With DLPNO-CCSD(T)/CBS//B3LYP-D4 plus ωB97M-V/SMD solvation, we obtain for the aqueous cleavage of the Si-H bond of Si(OSiH3)2(SiH3)-H (a cluster model of silicon's native oxide) by F⁻ (1 M etchant, 3 more waters treated explicitly, associative channel) (remark: this method missed its lab check; the change with temperature is unreliable) a base-10 logarithm of the per-bond Eyring rate in s⁻¹ at 80 °C and an etchant concentration of 1 mol L⁻¹ of -1.2. With ωB97M-V/C-PCM//B3LYP-D4, we obtain for the reaction of HF with Ge(OH)2F–OSiH3 (model compound for oxidized SiGe) that cleaves the Ge–O linkage in aqueous solution (1 M etchant, 3 more waters treated explicitly, associative channel) (remark: this method missed its lab check; the change with temperature is unreliable) a base-10 logarithm of the per-bond Eyring rate in s⁻¹ at 80 °C and an etchant concentration of 1 mol L⁻¹ of 6.3. Calculations on aqueous Ge–Ge hydrolysis of the germanium model cluster Ge(GeH3)3–GeH3 (neat H₂O, direct path not via an adduct, 3 added explicit H₂O) with PBE0-D3(BJ)/SMD//B3LYP-D4 (remark: this method missed its lab check; the change with temperature is unreliable; rough, as its top isn't a saddle; ωB97M-V's barriers for Ge and SiGe are far above those from measured etch rates) yield a log10 k (Eyring, per bond, k in s⁻¹, 80 °C, pure water) of -16.1 and a log10 k (Eyring, per bond, k in s⁻¹, 160 °C, pure water) of -12.0. With DLPNO-CCSD(T)/CBS//B3LYP-D4 plus ωB97M-V/SMD solvation, we obtain for Si cluster model SiH(SiH3)2-H undergoing Si-H oxidation by aqueous HO2⁻ (1 further explicit water, etchant at 1 mol/L, multistep oxidation) (remark: this method missed its lab check; the change with temperature is unreliable; with so few waters the separated reactants lie too high, so the etchant seems too reactive) a base-10 logarithm of the per-bond Eyring rate in s⁻¹ at 80 °C and an etchant concentration of 1 mol L⁻¹ of 2.9. Calculations on aqueous-phase Si–N bond breaking by HF in silicon nitride modeled by the Si(NHSiH3)2(OH)-NHSiH3 cluster (1 M etchant, 3 more waters treated explicitly, associative channel) with r²SCAN-D4/SMD//B3LYP-D4 (remark: this method missed its lab check; the change with temperature is unreliable; ωB97M-V's Si-N barriers are far below those from measured etch rates) yield a base-10 logarithm of the per-bond Eyring rate in s⁻¹ at 80 °C and an etchant concentration of 1 mol L⁻¹ of 4.8. With r²SCAN-D4/SMD//B3LYP-D4, we obtain for the aqueous cleavage of the Si-H bond of Si(OSiH3)3-H (a cluster model of silicon's native oxide) by HF2⁻ with NH4⁺ (1 M pre-complexed etchant, +3 explicit H2O, associative route) (remark: this method missed its lab check; the change with temperature is unreliable) a lg(k/s⁻¹) per bond from Eyring theory at 80 °C and c(preassociated etchant) = 1 mol/L of 1.7. Calculations on Ge–H bond cleavage in Ge(OH)3-H by H2O in aqueous solution (associative route in pure H₂O, 3 explicit waters in addition to the reactants) with PBE0-D3(BJ)/SMD//B3LYP-D4 (remark: this method missed its lab check; the change with temperature is unreliable; ωB97M-V's barriers for Ge and SiGe are far above those from measured etch rates) yield a log10 k (Eyring, per bond, k in s⁻¹, 80 °C, pure water) of -8.3 and a log10 k (Eyring, per bond, k in s⁻¹, 160 °C, pure water) of -5.9. Calculations on the aqueous cleavage of the Ge-H bond of Ge(OH)3-H by OH⁻ (3 further explicit waters, etchant at 1 mol/L, associative path) with DLPNO-CCSD(T)/CBS//B3LYP-D4 plus ωB97M-V/SMD solvation (remark: this method missed its lab check; the change with temperature is unreliable; ωB97M-V's barriers for Ge and SiGe are far above those from measured etch rates) yield a base-10 logarithm of the per-bond Eyring rate in s⁻¹ at 80 °C and an etchant concentration of 1 mol L⁻¹ of -4.0. With LC-ωPBE-D3(BJ)/SMD//B3LYP-D4, we obtain for Ga–O bond cleavage in Ga(OH)F(H2O)-OGa(OH)2(H2O) (a cluster model of Ga2O3) by HF together with H3O⁺ in aqueous solution (pathway with the new ligand coordinating to the metal first, 3 additional explicit waters, preformed etchant complex at 1 mol/L) (remark: this method missed its lab check; the change with temperature is unreliable; the metal has fewer neighbors than in many solids, so may react far more easily than its film; the metal may hold too few waters; ωB97M-V's barriers on metals are below measured ones; forms with a further bridge, which can be much lower, were left out) a lg(k/s⁻¹) per bond from Eyring theory at 80 °C and c(preassociated etchant) = 1 mol/L of 6.4. With ωB97M-V/C-PCM//B3LYP-D4, we obtain for the splitting of the germanium model compound Ge(GeH3)2(OH)-GeH3 at the Ge-Ge bond by the HF2⁻ anion in water (microsolvated by 3 additional H2O, c(etchant) = 1 mol/L, direct path without an adduct) (remark: this method missed its lab check; the change with temperature is unreliable; ωB97M-V's barriers for Ge and SiGe are far above those from measured etch rates) a base-10 logarithm of the per-bond Eyring rate in s⁻¹ at 80 °C and an etchant concentration of 1 mol L⁻¹ of -8.5. Calculations on the reaction of the HF2⁻ anion with Ge(OH)3–OGeH3 (model compound for GeO2) that cleaves the Ge–O linkage in water (1 M etchant, 3 more waters treated explicitly, associative channel) with r²SCAN-D4/SMD//B3LYP-D4 (remark: this method missed its lab check; the change with temperature is unreliable) yield a base-10 logarithm of the per-bond Eyring rate in s⁻¹ at 80 °C and an etchant concentration of 1 mol L⁻¹ of 6.6. Calculations on cleavage of the Si–O bond in Si(CH3)2F-OSiH3, a molecular model of low-k organosilicate glass, by the F⁻ ion in water (1 M etchant, 3 more waters treated explicitly, associative channel) with PBE0-D3(BJ)/SMD//B3LYP-D4 (remark: this method missed its lab check; the change with temperature is unreliable) yield a base-10 logarithm of the per-bond Eyring rate in s⁻¹ at 80 °C and an etchant concentration of 1 mol L⁻¹ of 0.1. Calculations on the aqueous cleavage of the Si-N bond of Si(NH2)-NH at a corner of the cage Si4(NH)6, whose other corners bear H (a cluster model of silicon nitride) by water (helped by H3PO4) (3 further explicit waters, etchant at 1 mol/L, associative path) with PBE0-D3(BJ)/SMD//B3LYP-D4 (remark: this method missed its lab check; the change with temperature is unreliable; ωB97M-V's Si-N barriers are far below those from measured etch rates) yield a base-10 logarithm of the per-bond Eyring rate in s⁻¹ at 80 °C and an etchant concentration of 1 mol L⁻¹ of 9.7 and a base-10 logarithm of the per-bond Eyring rate in s⁻¹ at 160 °C and an etchant concentration of 1 mol L⁻¹ of 9.3. With r²SCAN-D4/SMD//B3LYP-D4, we obtain for H3PO4-assisted hydrolysis of the Si–N bond in the silicon nitride cluster model Si(NH2)3-NHSiF3 in aqueous solution (1 M etchant, 3 more waters treated explicitly, associative channel) (remark: this method missed its lab check; the change with temperature is unreliable; probably overstates the barrier, as another protonated group would leave first; ωB97M-V's Si-N barriers are far below those from measured etch rates) a base-10 logarithm of the per-bond Eyring rate in s⁻¹ at 80 °C and an etchant concentration of 1 mol L⁻¹ of -4.0 and a base-10 logarithm of the per-bond Eyring rate in s⁻¹ at 160 °C and an etchant concentration of 1 mol L⁻¹ of -0.7. Calculations on the aqueous cleavage of the Si-Si bond of SiH2(OH)-SiH2CH3 (a cluster model of carbon-doped silicon) by F⁻ (3 further explicit waters, etchant at 1 mol/L, associative path) with ωB97M-V/C-PCM//B3LYP-D4 (remark: this method missed its lab check; the change with temperature is unreliable) yield a base-10 logarithm of the per-bond Eyring rate in s⁻¹ at 80 °C and an etchant concentration of 1 mol L⁻¹ of 0.4. Calculations on acid-promoted hydrolysis of the Si–C linkage in SiF3–CH(SiH3)2 (model compound for SiC or SiCO) with aqueous H3O⁺ (1 M etchant, 3 more waters treated explicitly, associative channel) with PBE0-D3(BJ)/SMD//B3LYP-D4 (remark: this method missed its lab check; the change with temperature is unreliable; probably too high, as the hydronium must stay beside the bond) yield a base-10 logarithm of the per-bond Eyring rate in s⁻¹ at 80 °C and an etchant concentration of 1 mol L⁻¹ of -16.6 and a base-10 logarithm of the per-bond Eyring rate in s⁻¹ at 160 °C and an etchant concentration of 1 mol L⁻¹ of -13.3. With ωB97M-V/C-PCM//B3LYP-D4, we obtain for the oxidation of the Si–Ge bond in the SiGe cluster model SiH2(GeH3)-GeH3 by HO2⁻ in water (3 more waters included explicitly, 1 mol dm⁻³ etchant, oxidation proceeds stepwise) (remark: this method missed its lab check; the change with temperature is unreliable; ωB97M-V's barriers for Ge and SiGe are far above those from measured etch rates) a base-10 logarithm of the per-bond Eyring rate in s⁻¹ at 80 °C and an etchant concentration of 1 mol L⁻¹ of 4.3. With PBE0-D3(BJ)/SMD//B3LYP-D4, we obtain for the aqueous reaction Si(NH2)2F-NHSiH3 + F⁻ + NH4⁺ (Si–N cleavage, silicon nitride cluster model) (1 M pre-complexed etchant, +3 explicit H2O, associative route) (remark: this method missed its lab check; the change with temperature is unreliable; probably overstates the barrier, as another protonated group would leave first; ωB97M-V's Si-N barriers are far below those from measured etch rates) a lg(k/s⁻¹) per bond from Eyring theory at 80 °C and c(preassociated etchant) = 1 mol/L of 6.2. With LC-ωPBE-D3(BJ)/SMD//B3LYP-D4, we obtain for the oxidation of the Ge–Si bond in the SiGe cluster model Ge(SiH3)(OH)2-SiH3 by H2O2 in aqueous solution (6 more waters included explicitly, 1 mol dm⁻³ etchant, oxidation proceeds stepwise) (remark: this method missed its lab check; the change with temperature is unreliable; ωB97M-V's barriers for Ge and SiGe are far above those from measured etch rates) a base-10 logarithm of the per-bond Eyring rate in s⁻¹ at 80 °C and an etchant concentration of 1 mol L⁻¹ of -5.4. Calculations on aqueous-phase splitting by the HF2⁻ ion of the Ga–N linkage in the [Ga(OH)3–NH2]⁻ cluster representing GaN at high pH (extra explicit waters: 3, etchant: 1 M, path: new group binds to the metal first) with r²SCAN-D4/SMD//B3LYP-D4 (remark: this method missed its lab check; the change with temperature is unreliable; continuum solvation is poor at so high a charge; the metal has fewer neighbors than in many solids, so may react far more easily than its film; the metal may hold too few waters; ωB97M-V's barriers on metals are below measured ones) yield a base-10 logarithm of the per-bond Eyring rate in s⁻¹ at 80 °C and an etchant concentration of 1 mol L⁻¹ of 10.0. With r²SCAN-D4/SMD//B3LYP-D4, we obtain for HF-assisted water attack on Si(SiH3)3–F (molecular model of halogen-etched silicon) with Si–F bond rupture in aqueous solution (1 M etchant, 3 more waters treated explicitly, associative channel) (remark: this method missed its lab check; the change with temperature is unreliable) a base-10 logarithm of the per-bond Eyring rate in s⁻¹ at 80 °C and an etchant concentration of 1 mol L⁻¹ of 1.4. With r²SCAN-D4/SMD//B3LYP-D4, we obtain for the aqueous cleavage of the Si-C bond of Si(OH)3-CH2Cl (a cluster model of a low-k film, as made or after a plasma) by OH⁻ (1 M etchant, 3 more waters treated explicitly, associative channel) (remark: this method missed its lab check; the change with temperature is unreliable) a base-10 logarithm of the per-bond Eyring rate in s⁻¹ at 80 °C and an etchant concentration of 1 mol L⁻¹ of -1.7. Calculations on the reaction of the OH⁻ anion with GeH(GeH3)2–SiH3 (model compound for SiGe) that cleaves the Ge–Si linkage in water (microsolvated by 3 additional H2O, c(etchant) = 1 mol/L, direct path without an adduct) with PBE0-D3(BJ)/SMD//B3LYP-D4 (remark: this method missed its lab check; the change with temperature is unreliable; ωB97M-V's barriers for Ge and SiGe are far above those from measured etch rates) yield a base-10 logarithm of the per-bond Eyring rate in s⁻¹ at 80 °C and an etchant concentration of 1 mol L⁻¹ of -7.1. With LC-ωPBE-D3(BJ)/SMD//B3LYP-D4, we obtain for Sc–N bond cleavage in Sc(OH)2(H2O)-NHSc(OH)2(H2O) (a cluster model of ScN) by HF together with H3O⁺ in aqueous solution (pathway with the new ligand coordinating to the metal first, 3 additional explicit waters, preformed etchant complex at 1 mol/L) (remark: this method missed its lab check; the change with temperature is unreliable; rough, as its top isn't a saddle; the metal has fewer neighbors than in many solids, so may react far more easily than its film; the metal may hold too few waters; ωB97M-V's barriers on metals are below measured ones; forms with a further bridge, which can be much lower, were left out) a lg(k/s⁻¹) per bond from Eyring theory at 80 °C and c(preassociated etchant) = 1 mol/L of 2.4. Calculations on the Si–C bond-breaking reaction of Si(OH)3-CH(SiH3)2 (a cluster modeling SiC or SiCO) with OH⁻ in water (1 M etchant, 3 more waters treated explicitly, associative channel) with r²SCAN-D4/SMD//B3LYP-D4 (remark: this method missed its lab check; the change with temperature is unreliable) yield a base-10 logarithm of the per-bond Eyring rate in s⁻¹ at 80 °C and an etchant concentration of 1 mol L⁻¹ of 1.4. Calculations on the reaction of the HF2⁻ anion with GeH(GeH3)(SiH3)–SiH3 (model compound for SiGe) that cleaves the Ge–Si linkage in water (microsolvated by 3 additional H2O, c(etchant) = 1 mol/L, direct path without an adduct) with ωB97M-V/C-PCM//B3LYP-D4 (remark: this method missed its lab check; the change with temperature is unreliable; ωB97M-V's barriers for Ge and SiGe are far above those from measured etch rates) yield a base-10 logarithm of the per-bond Eyring rate in s⁻¹ at 80 °C and an etchant concentration of 1 mol L⁻¹ of -14.7. With r²SCAN-D4/SMD//B3LYP-D4, we obtain for HF-induced Si–Si bond scission in the silicon model cluster SiH2(SiH3)–SiH3 in the aqueous phase (no further explicit waters, etchant at 1 mol/L, direct path with no adduct) (remark: this method missed its lab check; the change with temperature is unreliable) a base-10 logarithm of the per-bond Eyring rate in s⁻¹ at 80 °C and an etchant concentration of 1 mol L⁻¹ of -13.8. Calculations on Si–O bond cleavage in Si(OSiH3)F2-OSiH3 (a cluster model of SiO2) by HF together with H3O⁺ in aqueous solution (1 M pre-complexed etchant, +3 explicit H2O, associative route) with DLPNO-CCSD(T)/CBS//B3LYP-D4 plus ωB97M-V/SMD solvation (remark: this method missed its lab check; the change with temperature is unreliable) yield a lg(k/s⁻¹) per bond from Eyring theory at 80 °C and c(preassociated etchant) = 1 mol/L of 2.5. Calculations on H2F3⁻-mediated Si–N bond breaking in the SiF3-NHSiH3 cluster model of silicon nitride in water (1 M etchant, 3 more waters treated explicitly, associative channel) with r²SCAN-D4/SMD//B3LYP-D4 (remark: this method missed its lab check; the change with temperature is unreliable; ωB97M-V's Si-N barriers are far below those from measured etch rates) yield a base-10 logarithm of the per-bond Eyring rate in s⁻¹ at 80 °C and an etchant concentration of 1 mol L⁻¹ of 7.3. Calculations on the aqueous cleavage of the Si-O bond of Si(CH3)3-OSi(OH)3 (a cluster model of a silylated oxide or low-k film) by HO2⁻ (keeping its O-O bond) (3 further explicit waters, etchant at 1 mol/L, associative path) with ωB97M-V/C-PCM//B3LYP-D4 (remark: this method missed its lab check; the change with temperature is unreliable) yield a base-10 logarithm of the per-bond Eyring rate in s⁻¹ at 80 °C and an etchant concentration of 1 mol L⁻¹ of 1.4. With PBE0-D3(BJ)/SMD//B3LYP-D4, we obtain for aqueous silicon–hydrogen bond oxidation in the Si(SiH3)3–H cluster model of Si with HOCl as the oxidizer (3 additional explicit water molecules, 1 M etchant, single-step oxidation) (remark: this method missed its lab check; the change with temperature is unreliable; B3LYP-D4 and ωB97M-V disagree, so the saddle may be misplaced) a base-10 logarithm of the per-bond Eyring rate in s⁻¹ at 80 °C and an etchant concentration of 1 mol L⁻¹ of -4.8. Calculations on the splitting of WO2(OH)-OWO2OH (model cluster for WO3) at its W–O bond by aqueous HF with two etchant molecules taking part (pathway with the new ligand coordinating to the metal first, 3 additional explicit waters, preformed etchant complex at 1 mol/L) with LC-ωPBE-D3(BJ)/SMD//B3LYP-D4 (remark: this method missed its lab check; the change with temperature is unreliable; rough, as its top isn't a saddle; the metal has fewer neighbors than in many solids, so may react far more easily than its film; the metal may hold too few waters; ωB97M-V's barriers on metals are below measured ones; forms with a further bridge, which can be much lower, were left out) yield a lg(k/s⁻¹) per bond from Eyring theory at 80 °C and c(preassociated etchant) = 1 mol/L of 5.7.